At the PBEsol on r²SCAN+rVV10 geometries level, a slab model of the orthorhombic Pca21 HfO2 (111) surface (free-standing, 8 cation layers) (polarization along c, 1 OH⁻ adsorbed on the positive surface and 1 H⁺ on the negative surface per 45 Å² cell) (remark: not checked against measurements) shows a surface energy σ (mean of both faces, relative to the crystal and free H2O at 0 K) of 1.00 J/m^2, an E_rel w.r.t. monoclinic P21/c bulk and H2O(g) at 0 K of 235.0 meV per cation, a bulk energy of the parent phase with respect to monoclinic P21/c bulk of 60.0 meV per cation and an E(products) − E(reactants) per pair of charges put on the faces when the bare slab takes up H2O of -2.991 eV.
At the LDA on r²SCAN+rVV10 geometries level, a freestanding (001)-oriented nonpolar Pbcn ZrO2 thin film with a thickness of 5 cation layers (hkl relative to a 5.0 Å × 5.6 Å × 5.2 Å cell, unpassivated) (remark: not checked against measurements; the Pbcn crystal isn't quite a minimum) shows a surface energy σ (mean of both faces) of 1.75 J/m^2, an E − E(bulk monoclinic P21/c) of 814.8 meV per cation and an absolute difference in E_vac between the top and bottom surfaces of 1.06 eV.
At the PBEsol on r²SCAN+rVV10 geometries level, a free-standing (111) film of 5 cation layers cut from monoclinic (P21/c) Hf0.5Zr0.5O2 (Hf and Zr in alternate planes, with 1 H2O taken up on each face per 49 Å² cell) (remark: the same calculation in r2SCAN+rVV10 missed its lab check) shows a surface energy σ (mean of both faces, relative to the crystal and free H2O at 0 K) of 0.80 J/m^2 and an average adsorption energy E_ads per H2O molecule, referenced to the clean slab (negative if favourable) of -1.643 eV.